Simulation summary

- K4Pd3S2 (P-3m1): r²SCAN crystallographic density Dx 4.02 g/cm3, ΔE vs. competing phases 151 meV atom⁻¹, E_coh 3.09 eV/atom
- W3Al2Si4 (1 3 1) (C2): r²SCAN γ_surf 2.22 J/m^2